DFT results

GaI2 (gallium(II) iodide) (space group C2)
functional: HSE
lattice parameter a: 11.14 Å
lattice constant b: 8.667 Å
length of lattice vector c: 7.319 Å
density ρ: 3.867 g/cm^3
average nearest-neighbor distance: 2.680 Å
interaxial angle β in the conventional cell: 128.1 deg

Hf-Zr compound Hf2Zr7 (space group P-62m), Nb substitutional on Zr (11-fold site), 1 out of 21
functional: SevenNet-0 (machine-learned potential)
substitution energy: 0.28 eV

Hf-Co-Ga compound Hf3Co2Ga4 (space group P3), neutral Co-site vacancy (next to 6 Ga and 3 Hf), relative to the pure elements, supercell of 27 atoms
functional: GGA-PBEsol
formation enthalpy: 1.62 eV

Ca4Al6O13 (space group I-43m), Y substituting for Ca, 1 in 8
functional: r²SCAN
substitution energy: 0.88 eV

Fe-Co-Ni compound Fe3Co2Ni3 (space group P4mm)
functional: SevenNet-l3i5 (machine-learned potential)
single-crystal elastic constant C44: 176.8 GPa
VRH Poisson's ratio: 0.271
longitudinal acoustic velocity (polycrystalline average): 5.933 km s⁻¹
transverse elastic wave velocity in the polycrystal: 3.323 km s⁻¹
θ_D from elastic constants: 500.3 K

Co2PdNi (space group I-4m2), (100) surface, 3.6 Å film
functional: HSE
remark: doubtful: the cells may be in different spin or electronic states, so their differences needn't come from the stated change
work function Φ: 4.50 eV

Ag-Cu compound Ag2Cu3 (space group P4/mmm), (100) face, t_film = 4.2 Å
functional: HISS
calculated E_g: 0.00 eV

Sc-Zn-Al compound Sc2ZnAl2 (space group P4/mbm), Ga substitutional on Al, 1 out of 16
functional: HSE
D(E) averaged from about 0.4 eV below to about 0.4 eV above E_F: 0.368 states/eV per atom

GdLaO2 (gadolinium lanthanum oxide) (space group R-3m)
functional: HSE
calculated E_g: 0.00 eV

SnSO (space group Imma)
functional: LDA
bulk modulus B_0: 61 GPa

Ir2PdSi2 (space group P4/mbm), (100) surface, 10.5 Å film
functional: SevenNet-0 (machine-learned potential)
γ_surf: 1.07 J/m^2

Hf2SiAsTe2 (space group P-4m2)
functional: LDA
bulk modulus B_0: 55 GPa

Rb2KAt3 (space group P-3m1), neutral At vacancy (next to 3 K and 3 Rb), 24-atom cell, from the pure elements
functional: r2SCAN+D3(BJ)
remark: doubtful: it includes the strain energy of another functional's geometry
formation enthalpy: 3.87 eV

V-Pt-Zn compound VPt3Zn2, (110)-oriented film, thickness ≈ 8 Å, indexed as {110} in the underlying tetragonal cell
functional: HSE
D(E) averaged from about 0.2 eV below to about 0.2 eV above E_F: 0.435 states/eV per atom

Sc-Rh-Ga compound Sc4RhGa3 (space group P4/mmm), (110) face, t_film = 7.0 Å
functional: HSE
D(E) averaged from about 0.2 eV below to about 0.2 eV above E_F: 0.606 states/eV per atom

WTiMo2S8 (tungsten titanium molybdenum sulfide) (space group P3m1), neutral W on the Mo site (site 2 of 2), relative to the pure elements, supercell of 36 atoms
functional: r²SCAN
remark: doubtful: it includes the strain energy of another functional's geometry
formation enthalpy: 0.19 eV